Computed values

| crystal | symmetry | theory | result |
|---|---|---|---|
| Ti$_{2}$ScN$_{2}$ | Immm, #71 | r2SCAN | bulk modulus B$_{0}$ 181 GPa |
| Co$_{5}$Cu$_{3}$Sr$_{7}$BaO$_{24}$ | Cm, #8 | r2SCAN+U | occupation n_2p per O atom 5.0; O 2p-band center vs. E$_{F}$ (occupied states) -2.30 eV |
| CoS$_{2}$O$_{8}$ | C2/m, #12 | r2SCAN+U+rVV10 | electron effective mass at 11° from [101] 8.2 m0; effective mass of electrons along the crystallographic b axis 31 m0; electron effective mass at 28° from [10$\bar{1}$] 41 m0 |
| CoZnO$_{3}$ | C2/c, #15 | r2SCAN+U | occupation n_3d per Zn atom 9.9; occupied Zn 3d band center relative to the valence band maximum -4.94 eV; occupation n_3d per Co atom 6.9; occupied Co 3d band center relative to the valence band maximum -3.78 eV; occupation n_2p per O atom 5.0; occupied O 2p band center relative to the valence band maximum -3.53 eV |
| ZnSmAsO | P4/nmm, #129 | r2SCAN shifted to the HSE06 gap | ordinary refractive index at 589 nm 3.36; index of refraction for c-polarized light (589 nm) 3.06 |
| Ga$_{4}$Pt$_{3}$RhCa$_{2}$ | P$\bar{4}$m2, #115 | r2SCAN | imaginary part of the interband dielectric function at 0.5 eV 71; imaginary part of the interband dielectric function at 0.75 eV 68; imaginary part of the interband dielectric function at 1 eV 40; imaginary part of the interband dielectric function at 1.25 eV 26; imaginary part of the interband dielectric function at 1.5 eV 27; imaginary part of the interband dielectric function at 2 eV 18 |
| AgZnF3 | R-3c | r2SCAN with spin–orbit coupling | spin-splitting energy ΔE (VB) 0.00 meV; valence-band spin-splitting constant 0.00 eV Å; conduction-band spin splitting 0.00 meV; conduction-band spin-splitting coefficient α 0.00 eV Å |
| Rh$_{5}$HfP | P4/mmm, #123 | r2SCAN | bulk modulus B$_{0}$ 241 GPa |
| Au$_{2}$MgY$_{2}$ | P4/mbm, #127 | r2SCAN | resistivity–mean free path product along the worst axis 15.8 ×10⁻¹⁶ Ω m² |
| monoclinic (NH4)2SrFe(CN)6·2H2O | C2/c | r2SCAN+rVV10 shifted to the HSE06 gap | lowest photon energy with direct absorption coefficient α$_{dir}$ ≥ 1 μm⁻¹ 6.03 eV; theoretical absorption onset energy minus bandgap 0.15 eV; lowest photon energy with direct absorption coefficient α$_{dir}$ ≥ 10 μm⁻¹ 6.10 eV; direct contribution to the absorption coefficient at 589 nm 0.00 per μm; photovoltaic efficiency limit of a 0.5 μm film from direct optical transitions 0.0 % |
| La4N2S3 | C2/c | r2SCAN | electron effective mass 1.10 m0 |
| RhRuSb$_{6}$ | C2/m, #12 | r2SCAN+rVV10 | Fermi-level DOS including spin-orbit effects 0.41 per eV per atom |
| MgCuAg$_{2}$Ba$_{2}$F$_{14}$ | C2/c, #15 | r2SCAN | density of states effective mass for electrons 13 m0; effective density of states in the conduction band at 300 K 1.2e+21 cm^-3; splitting between the lowest CB and the next like-spin CB 0.00 eV; m*$_{DOS}$,h 15 m0; valence-band effective DOS at 300 K 1.4e+21 cm^-3; separation of the two highest valence bands in the VBM spin channel 0.00 eV |
| SnRu$_{2}$Sc | P4/mmm, #123 | r2SCAN | L* 72; CIELAB a* 0.00; CIELAB yellow-blue coordinate b* -1; colour coordinate C* (CIELAB) 1 |
| C$_{16}$H$_{16}$N$_{2}$O$_{2}$S | P$\bar{1}$, #2 | r2SCAN+rVV10 | m$_{n}$* at 6° to the bc-plane normal 3.6 m0; electron effective mass m$_{e}$* at 8° from c 9.2 m0; m$_{e}$* at 8° from the (010) plane normal 30 m0 |
| CmZn3As3 | R-3 | r2SCAN | M$_{tot}$ 0.00 μB per formula unit |